First-principles data

Q: What does HSE06 hybrid DFT give for BaPbCa₂SbBiS (#107)?
A: The theoretical electronic band gap is 0.78 eV.

Q: What does DFT-LDA give for the Ni₂PdPtFe₂(101) surface (#123) (film thickness 7.7 Å)?
A: The theoretical electronic band gap is 0.00 eV.

Q: What does r²SCAN+SOC give for the Zn₅Zr₄Ca(110) surface (#123) (film thickness 9.5 Å)?
A: The theoretical electronic band gap is 0.00 eV.

Task: estimate the DFT-LDA result for the CuNiCoTi(110) surface (#99) (film thickness 4.2 Å).
Answer: theoretical electronic band gap 0.00 eV

Task: estimate the sX-LDA result for the AlGa₃P₃Sb(11-20) surface (#160) (film thickness 4.0 Å).
Answer: theoretical electronic band gap 2.17 eV

Q: What does HISS give for the PtCo₂Te₆(11-20) surface (#162) (film thickness 13.4 Å)?
A: The theoretical electronic band gap is 0.00 eV.

Task: estimate the r2SCAN meta-GGA result for the (001) surface plane of CsBH₄ (cesium borohydride) (#216) (film thickness 7.2 Å).
Answer: theoretical electronic band gap 6.17 eV

Q: What does HSE06 hybrid DFT give for the ZnNiAs(001) surface (#129) (film thickness 22.1 Å)?
A: The theoretical electronic band gap is 0.00 eV.

Q: What does DFT (PBEsol) give for the (010) surface plane of CsBr₃ (cesium tribromide) (#62) (film thickness 6.5 Å)?
A: The theoretical electronic band gap is 2.30 eV.

Q: What does HSE06 hybrid DFT give for ZnSeF (#5)?
A: The theoretical electronic band gap is 2.84 eV.

Q: What does DFT (PBEsol) give for the IrNaRb₂Cl₆(11-20) surface (#164) (film thickness 10.5 Å)?
A: The theoretical electronic band gap is 1.67 eV.

Task: estimate the r²SCAN+SOC result for SnAu₂Ba₂ (#71).
Answer: theoretical electronic band gap 0.00 eV

Q: What does rVV10 give for Al₂Te₅ (#2) (remark: doubtful: it relaxed to a cell whose proportions differ from the given one's by over 8%)?
A: The theoretical electronic band gap is 0.85 eV.

Task: estimate the BEEF-vdW result for MoNaKO₂F₄ (#129).
Answer: theoretical electronic band gap 1.66 eV

Q: What does DFT (PBEsol) give for ZnGeCS (#156)?
A: The theoretical electronic band gap is 1.21 eV.

Task: estimate the DFT-LDA result for the (0001) surface of MoRu2 (P63/mmc) (19.6 Å film).
Answer: theoretical electronic band gap 0.00 eV

Q: What does DFT (PBEsol) give for Mg₃Bi₂ (magnesium bismuthide) (#167)?
A: The theoretical electronic band gap is 0.00 eV.
When Mg3Bi2 (amorphous) is measured, the optical gap is 0.42 eV (film, annealed at 200 K, 40.4 at.% Bi, optical absorption).

Q: What does HSE12 give for the Ga₂PtZr(001) surface (#62) (film thickness 4.9 Å)?
A: The theoretical electronic band gap is 0.00 eV.

Q: What does DFT (PBEsol) give for the InMg₂NaSe₄(100) surface (#121) (film thickness 9.4 Å)?
A: The theoretical electronic band gap is 1.31 eV.

Task: estimate the HSE06 hybrid DFT result for a (110)-cut slab of CuIr (approximately 8 Å in thickness, {110}-oriented in the parent tetragonal frame, nickel in place of the outermost copper).
Answer: theoretical electronic band gap 0.00 eV

Task: estimate the HISS result for the Sn₂Ni₃(10-11) surface (#166) (film thickness 17.6 Å).
Answer: theoretical electronic band gap 0.00 eV

Task: estimate the HSE06 hybrid DFT result for the (010) surface of Zr3C2O (C2/m) (9.8 Å film).
Answer: theoretical electronic band gap 0.00 eV

Task: estimate the optB88-vdW result for the α-cristobalite silica(001) surface (#92) (film thickness 5.3 Å).
Answer: theoretical electronic band gap 3.88 eV
Experimentally, bulk SiO2 (amorphous, fused silica) has a band gap of 9.0 eV (298 K).

Task: estimate the DFT-LDA result for Cr₄Mo (#87).
Answer: theoretical electronic band gap 0.00 eV